Calculated properties

gas-phase EI fragmentation pathway C2HF5 + e⁻ → CF3CHF + F⁺ + 2e⁻, parent molecule: pentafluoroethane | B2GP-PLYP-D3(BJ)//ωB97X-D3(BJ) (remark: this method's mean absolute error is over its lab check's limit) | thermochemical threshold E_th(0 K) 22.30 eV
gas-phase dissociative ionization e⁻ + ZnH(OEt) → ZnH⁺ + OEt + 2 e⁻ | ωB97M-V//ωB97X-D3(BJ) (remark: not checked against measurements; a structure keeps a stray imaginary mode) | thermochemical threshold E_th(0 K) 11.47 eV
gas-phase ion-pair formation e⁻ + CF3CH=CF2 → CF3CHCF⁺ (rearranged) + F⁻ + e⁻, parent molecule: 1,1,3,3,3-pentafluoropropene | ωB97M-V//ωB97X-D3(BJ) (remark: not checked against measurements) | thermochemical threshold E_th(0 K) 9.05 eV
the gas-phase ion-pair formation e⁻ + MoF4Cl2 → MoF4Cl⁺ + Cl⁻ + e⁻ | ωB97M-V//ωB97X-D3(BJ) (remark: not checked against measurements) | thermochemical threshold E_th(0 K) 7.89 eV
formation of a rearranged CHF2CH2⁺ ion via e⁻ + CH2FCHF2 → CHF2CH2⁺ + F + 2e⁻ in the gas phase, parent molecule: 1,1,2-trifluoroethane | CCSD(T)//ωB97X-D3(BJ) | thermochemical threshold E_th(0 K) 12.34 eV
F⁻ + C2F4⁺ ion-pair channel of gas-phase C2F5 under electron impact, parent molecule: pentafluoroethyl radical | B2GP-PLYP-D3(BJ)//ωB97X-D3(BJ) (remark: not checked against measurements) | thermochemical threshold E_th(0 K) 9.62 eV
dissociative attachment (e + PbBr → Pb⁻ + Br, gas phase) | r2SCAN-D4//ωB97X-D3(BJ) (remark: not checked against measurements) | thermochemical threshold E_th(0 K) 2.27 eV
gas-phase dissociative ionization e⁻ + YHEt2 → YHEt + C2H5⁺ + 2 e⁻ | r2SCAN-D4//ωB97X-D3(BJ) (remark: not checked against measurements) | thermochemical threshold E_th(0 K) 10.93 eV
gas-phase electron-impact dissociative ionization e + C2F5CH=CH2 → H⁺ + CF3CF2CHCH + 2e, parent molecule: 3,3,4,4,4-pentafluoro-1-butene | ωB97M-V//ωB97X-D3(BJ) | thermochemical threshold E_th(0 K) 18.26 eV
gas-phase dissociative ionization e⁻ + Ta(NtBu)(NEt2)3 → Ta(NtBu)(NEt2)2⁺ (rearranged) + NEt2 + 2 e⁻ | ωB97M-V//ωB97X-D3(BJ) (remark: not checked against measurements) | thermochemical threshold E_th(0 K) 9.63 eV
gas-phase dissociative ionization e⁻ + NHtBu → (CH3)2CNH⁺ + CH3 + 2 e⁻, parent molecule: tert-butylaminyl radical | B2GP-PLYP-D3(BJ)//ωB97X-D3(BJ) (remark: not checked against measurements) | thermochemical threshold E_th(0 K) 9.55 eV
H⁻ + WF4⁺ ion-pair channel of gas-phase WHF4 under electron impact | ωB97M-V//ωB97X-D3(BJ) (remark: not checked against measurements) | thermochemical threshold E_th(0 K) 10.58 eV
gas-phase dissociative electron attachment e⁻ + Hacnac → CH3NHC(CH3)CHCO + CH3⁻, parent molecule: 4-methylamino-3-penten-2-one | r2SCAN-D4//ωB97X-D3(BJ) (remark: not checked against measurements) | thermochemical threshold E_th(0 K) 3.52 eV
Cl-atom loss on electron ionization of gaseous ZrCl(NH2)2 (products: Zr(NH2)2⁺ + Cl + 2 e⁻) | B2GP-PLYP-D3(BJ)//ωB97X-D3(BJ) (remark: not checked against measurements) | thermochemical threshold E_th(0 K) 11.47 eV
the gas-phase dissociative electron attachment e⁻ + In(dmp) → In⁻ + dmp, dmp: 3-dimethylaminopropyl | B2GP-PLYP-D3(BJ)//ωB97X-D3(BJ) (remark: not checked against measurements; an atom's spin-orbit lowering may be too small) | thermochemical threshold E_th(0 K) 2.30 eV
dissociative electron attachment to gas-phase HCO yielding O⁻ and CH | PBE0-D3(BJ)//ωB97X-D3(BJ) (remark: not checked against measurements) | thermochemical threshold E_th(0 K) 7.01 eV